Simulation summary

At the transition-state theory on r²SCAN+rVV10 level, the reaction O-H* + Ru(dmbd)(CO)3 → O-Ru(CO)3(dmbd·H)* (Ru(dmbd)(CO)3 = tricarbonyl(2,3-dimethylbutadiene)ruthenium) at a full inhibitor layer of trimethoxy(propyl)silane (bound by Si(nPr)(OMe)3 + H* → SiC5H13O2* + CH4O; 2.8 per nm²) on amorphous SiO2 with 4.1×10¹⁴ OH/cm² (1.45 nm² supercell, gas pressure 10 Pa) (remark: not checked against measurements; from a constrained structure, not a true saddle; one patch of a glass that a learned potential made; the slab has a lower form; with estimated vibrations) shows a log10(A / s⁻¹) for the reaction from the adsorbed state at 250 °C of 11.1 and a decadic logarithm of the rate coefficient in s⁻¹ for reaction out of the adsorbed state at 250 °C of -39.5.
At the r²SCAN + Landauer transport level, the Σ17 (410)[001] symmetric tilt grain boundary in L12 Al3Sc (remark: this method missed its lab check on pure metals' clean boundaries) shows an area-specific resistance of 1.89 fΩ m², an average reflection probability R of 52.3 % and an areal Landauer conductance of 0.2762 ×10¹⁵ S/m².